crystal & symmetry & case & functional & remark & result \\
\hline
TaOCl2Br & C2/m, no. 12 & - & vdW-DF-C09 & without LO-TO splitting & top zone-centre optical mode 515 cm^-1 \\
ZnAgAsO4 & Cmcm & - & r²SCAN+D3(BJ) & - & lowest zone-center optical phonon frequency (negative if imaginary) 36.60 cm^-1; average ε∞ 4.087; n∞ (orientational average) 2.022 \\
Re4S4Te3Se & R3m, no. 160 & ε_biax = +1% in the (0001) plane & r²SCAN & doubtful: the gap is so narrow that the bands may be crossed or inverted & computed smallest valence-to-conduction band gap at the same k-point 0.671 eV \\
Ti2V3Pd & R-3m, no. 166 & - & LDA & - & mean atomic volume 14 Å^3/atom \\
Na2ClI & I-42d, no. 122 & - & PET-OMat-S (machine-learned potential) & - & bulk modulus B 13 GPa \\
Ba6Sr2MgCa3 & Imm2 & +1.5% uniaxial strain along [100] & r²SCAN+SOC & - & strain energy 0.565 meV per atom; σ_uniaxial (tensile > 0) 0.218 GPa \\
LiPS & P21/m, no. 11 & - & PBEsol & - & mean atomic volume 18 Å^3/atom \\
RbKHgTe & F-43m, no. 216 & - & r²SCAN+D3(BJ) & - & mean atomic volume 37 Å^3/atom \\